First-principles data

| Formula | Symmetry | System | Method | Mean density of states in a window of roughly ±0.2 eV centred on E_F [states/eV per atom] |
|---|---|---|---|---|
| Ir2CuZn3 | Cmmm | on the lattice of Ir2AuZn3 | SCAN | 0.220 |
| Ca₂InGaN₂ | No. 99 | at 3 GPa | r2SCAN | 0.128 |